DFT results

PBE gives a sheet of MoSe2 (+1% uniaxial strain along a shortest lattice vector, other dimensions held) (remark: without LO-TO splitting) a maximum zone-center phonon frequency (no LO-TO splitting) of 343 1/cm.